low-density a-InGaZnO4 model with ρ = 4.75 g·cm⁻³, Zn atom (with a share of the trapped electrons; neighbours O at 1.93, 1.94 and 2.03 Å; nearest metal In at 2.64 Å; 1.99 Å from the defect) at an O vacancy holding one H (charge -1; as H on metal; the missing O was bonded to 1 In, 1 Ga and 1 Zn; nearest metals In at 2.0 Å, Zn at 2.0 Å, Ga at 2.0 Å, Ga at 3.0 Å and Zn at 3.7 Å) / r2SCAN ΔSCF (remark: not checked against measurements; a learned potential made the glass; it may ionize in a larger cell; metals trap two of the electrons, and in HSE06 such forms are almost never as stable as charge +1; without the cell's charged background, about 0.2 eV higher per unit of positive charge) / core-level Zn 2p binding-energy shift (relative to its element's mean in the defect-free film) -0.87 eV